{"formula": "ordered Cd0.8Zn0.2Se", "sg": "I-4m2", "case": "under uniaxial strain of +1.6% in the [001] direction", "xc": "mBJ", "hole mass (harmonic mean over directions) [m_e]": 0.412}
{"formula": "Ga3AlP3As", "sg": "Cm", "case": "-1.5% isotropic strain within the (001) plane", "xc": "PBE+D3(BJ)", "hole mass (harmonic mean over directions) [m_e]": 0.217}